First-principles data

HfTa2WC4 (hafnium tantalum tungsten carbide) [No. 160] by r2SCAN => formation energy -0.6 eV atom⁻¹
SnZrSe3 (tin zirconium selenide) [No. 160] by SevenNet-l3i5 (machine-learned potential) => formation energy -0.8 eV atom⁻¹
CaSrHf2O6 (calcium strontium hafnium oxide) [No. 123] by MACE-MPA-0 (machine-learned potential) => formation energy -3.5 eV atom⁻¹
Ag2PtF6 [P-3m1] by r2SCAN => formation energy -1.4 eV atom⁻¹
Tl2Ga2SeTe3 [No. 65] by PBE => formation energy -0.4 eV atom⁻¹
MgSiSb2 [No. 160] by r2SCAN => formation energy 0.0 eV atom⁻¹
YAl2GaO6 (yttrium aluminum gallium oxide) [No. 146] by LDA (remark: doubtful: it includes the strain energy of another functional's geometry) => formation energy -3.2 eV atom⁻¹
Ga2Al3BN6 [No. 156] by r2SCAN (remark: doubtful: it includes the strain energy of another functional's geometry) => formation energy -1.1 eV atom⁻¹
BaCaSn2O6 (barium calcium tin oxide) [No. 44] by PBE => formation energy -2.2 eV atom⁻¹
SrGe2Si2 [No. 164] by MACE-MPA-0 (machine-learned potential) => formation energy -0.1 eV atom⁻¹
Ge4SSe2Te [No. 6] by r2SCAN (remark: doubtful: it includes the strain energy of another functional's geometry) => formation energy -0.1 eV atom⁻¹
Sr2CrAlO5 (strontium chromium aluminum oxide) [No. 46] by PBE+U => formation energy -3.1 eV atom⁻¹
Ni3Sb4O6F6 [No. 217] by PBE+U => formation energy -2.0 eV atom⁻¹
Ru2AuGa [P4/mmm] by vdW-DF-cx (remark: doubtful: it includes the strain energy of another functional's geometry) => formation energy 0.2 eV atom⁻¹
WZrSe3Te [No. 156] by SCAN (remark: doubtful: it includes the strain energy of another functional's geometry) => formation energy -0.7 eV atom⁻¹
HfZrTi2Ge2Si6 [C2] by r2SCAN => formation energy -0.5 eV atom⁻¹
distrontium nitride [No. 166] by LDA => formation energy -1.0 eV atom⁻¹
K4PCl [No. 187] by optB86b-vdW (remark: doubtful: it includes the strain energy of another functional's geometry) => formation energy -0.8 eV atom⁻¹
TiZr2Se6 (titanium zirconium selenide) [No. 71] by MACE-MPA-0 (machine-learned potential) => formation energy -0.9 eV atom⁻¹
Ta2S5 (tantalum sulfide) [No. 139] by PBEsol => formation energy -0.6 eV atom⁻¹
CsRbAgInI6 [No. 216] by PBE (remark: doubtful: it includes the strain energy of another functional's geometry) => formation energy -1.0 eV atom⁻¹
Fe-Rh-Pt-Al compound FeRhPtAl [No. 47] by PBEsol => formation energy -0.5 eV atom⁻¹
In3Ga3N2As4 [No. 6] by PBEsol => formation energy -0.1 eV atom⁻¹
zirconium orthosilicate [No. 3] by MACE-MPA-0 (machine-learned potential) => formation energy -3.0 eV atom⁻¹ [measured: ZrSiO4 (zircon, I41/amd): formation enthalpy -2033.4 kJ/mol (298 K)]